Computed values

HfNbO4 (space group I41md), (310) surface, ending in 2 O over HfNb and, on the other side, ending in 2 O over 2 O, HfNb and 2 O by r²SCAN → averaged surface energy E_surf 1.13 J m⁻², average tensile surface stress (τ_11 + τ_22)/2 1.3 N/m
Mg3HgSe4 (space group Pmn21), substitutional vanadium on the magnesium site, Wyckoff position 4b at (0.25, 0.33, 0.5) by r²SCAN+rVV10 with HSE06 band edges → number of unpaired electrons per defect of charge +2 1, number of unpaired electrons per defect of charge +1 2, number of unpaired electrons per defect of charge 0 3
Zr3Ru4In (space group R-3m), (0001) surface plane, In-terminated, with Ru beneath by r²SCAN → vacuum work function 4.5 eV
NaBr·2H2O (space group P21/c), O_Br defect by r²SCAN+rVV10 with HSE06 band edges (remark: further charges may be stable) → trap level E_t − E_v (+/-) 1.85 eV, trap depth E_c − E_t (+/-) 3.89 eV